First-principles data

Li substituting for Na in NaBiF6 in R-3 (1 in 4) was studied in PBEsol+D3(BJ) (remark: doubtful: it includes the strain energy of another functional's geometry), where its ΔE_sub equals 0.06 eV.

Within DFT (PBEsol), a tellurium-for-phosphorus substitution in V₅P₃ in P6₃/mcm, #193 (1 of 12 replaced) is found to have a ΔE_sub of 3.71 eV.

Ba substituting for La in La4AgGa in P4/mcc (1 in 16) was studied in r2SCAN+SOC, where its electronic DOS in a window of about ±0.4 eV centered on the Fermi energy equals 1.169 states/eV per atom.

A neutral osmium-site vacancy in OsClBr₃ in Cc, #9 (30-atom simulation cell, with respect to the elemental phases) was studied in r2SCAN+rVV10, where its energy of formation equals 1.19 eV.

Within DFT (PBEsol), VRb₂F₂Br₄ in I4/mmm, #139 is found to have a cell volume per atom of 28.8 Å^3/atom.

Within hybrid DFT (HSE06), SnZnPd₂La₂ in Pmc2₁, #26 is found to have an electronic DOS in a window of about ±0.4 eV centered on the Fermi energy of 0.462 states/eV per atom and an enthalpy of mixing ΔH_mix from the Pnma end members LaPdZn and LaPdSn of 12.94 meV atom⁻¹.

Within optPBE-vdW, a platinum-for-palladium substitution (site 1 of 3) in ZnPd₈Mg₂ in P4/mmm, #123 (1 of 32 replaced) (remark: doubtful: it includes the strain energy of another functional's geometry) is found to have a ΔE_sub of -0.16 eV.

PtPdNa₂K₂As₄ in C2/m, #12 was studied in rev-vdW-DF2 (remark: doubtful: it includes the strain energy of another functional's geometry), where its enthalpy of mixing ΔH_mix from the Cmcm end members KNaPdAs₂ and KNaPtAs₂ equals -2.643 meV atom⁻¹.

ZnPd₄Pt₄ in I4/mmm, #139 was studied in DFT (PBEsol), where its elastic tensor component C33 equals 290.9 GPa, its elastic tensor component C44 equals 89.35 GPa, its ν (Hill average) equals 0.361, its isotropic aggregate VP equals 4.508 km s⁻¹, its speed of sound (shear waves, polycrystal) equals 2.102 km s⁻¹ and its elastic-constant Debye temperature TD equals 288.4 K.

A platinum-for-nickel substitution in Cu3Au-type Ni₃Mn (1 of 24 replaced) was studied in DFT (r2SCAN), where its electronic DOS in a window of about ±0.4 eV centered on the Fermi energy equals 0.661 states/eV per atom, its spin polarisation in the vicinity of the Fermi level equals -25.39 %, its total spin moment per cell equals 43.97 μ_B and its largest single-site spin moment (m_max) equals 3.641 μ_B.

The (0001) facet of Ni₃Nb in P6₃/mmc, #194 (8.5 Å thick) was studied in hybrid DFT (HSE06), where its E_vac − EF equals 4.86 eV.

The (11-20) surface of Fe2Si in P-3m1 (5.8 Å film) was studied in hybrid DFT (HSE06) (remark: doubtful), where its E_vac − EF equals 4.53 eV.